DFT results

Within GGA-PBEsol, Ru6Pt (C2/m) is found to have a lowest zone-center optical phonon frequency (negative if imaginary) of 114.1 1/cm. Within PET-MAD-S 1.6+D3(BJ) (machine-learned potential), ThSe2Cl2 (C2/m, #12) is found to have a lowest zone-center optical phonon frequency (negative if imaginary) of 42.91 1/cm.